First-principles data

* amorphous SiO2 with 4.1 OH per nm², reaction [C8H11O2Si]* + Mo(CO)6 → [C8H11O2Si]Mo(CO)5* + CO at a full inhibitor layer of trimethoxy(phenyl)silane (bound by SiPh(OMe)3 + H* → SiC8H11O2* + CH4O; 2.1 per nm²), 1.45 nm² cell: optB88-vdW//r²SCAN+rVV10 (remark: not checked against measurements; one patch of a glass that a learned potential made; the slab has a lower form) ΔE<sub>TS</sub> (vs. separated reactants) 0.41 eV, ΔE‡ (from the adsorbed state) 1.23 eV, energy of the adsorbed products relative to the separated reactants -0.04 eV, overall reaction energy, separated reactants to separated products 0.27 eV